Q: What does hybrid DFT (HSE06) give for a Be dopant on a Ga site next to a N monovacancy in wurtzite gallium(III) nitride (charge +1, spin 1/2, about C3v symmetry, nucleus: Ga with 4 N at 1.94 to 1.95 Å, 3.22 Å from the atom with the most spin) (remark: this charge is never the stable one; rough, as it's sensitive to the k-mesh; the isotropic part lacks core polarization)?
A: The principal value of A(⁶⁹Ga) closest to zero is 23.8 MHz, the middle principal value of A(⁶⁹Ga) by magnitude is 23.8 MHz and the principal value of A(⁶⁹Ga) with the greatest magnitude is 26.3 MHz.

Q: What does hybrid DFT (HSE06) give for C on O's site next to interstitial Li in β-Ga2O3 (space group C2/m) (charge 0, spin 1/2, on the O site with 4 Ga at a mean 2.01 Å, about C1 symmetry, nucleus: Ga with 5 O at 1.92 to 2.12 Å and 1 C at 2.23 Å, 2.23 Å from the atom with the most spin) (remark: this charge is never the stable one; the isotropic part lacks core polarization)?
A: The principal value of A(⁶⁹Ga) closest to zero is 284 MHz, the middle principal value of A(⁶⁹Ga) by magnitude is 285 MHz and the principal value of A(⁶⁹Ga) with the greatest magnitude is 370 MHz.

Q: What does hybrid DFT (HSE06) give for an Os dopant on a Ga site in zinc-blende gallium(III) phosphide (charge 0, spin 1/2, about C3v symmetry, nucleus: Ga with 4 P at 2.36 to 2.37 Å, 3.93 Å from the atom with the most spin, mean of 3 alike) (remark: the isotropic part lacks core polarization)?
A: The principal value of A(⁶⁹Ga) closest to zero is 186 MHz, the middle principal value of A(⁶⁹Ga) by magnitude is 188 MHz and the principal value of A(⁶⁹Ga) with the greatest magnitude is 215 MHz.

Q: What does hybrid DFT (HSE06) give for interstitial W in zinc-blende GaAs (space group F-43m) (charge +2, spin 1, about C3v symmetry, nucleus: Ga with 4 As at 2.38 to 2.53 Å and 1 W at 2.69 Å, 2.69 Å from the atom with the most spin, mean of 3 alike) (remark: the isotropic part lacks core polarization)?
A: The principal value of A(⁶⁹Ga) closest to zero is -57.5 MHz, the middle principal value of A(⁶⁹Ga) by magnitude is -58.2 MHz and the principal value of A(⁶⁹Ga) with the greatest magnitude is -61.7 MHz.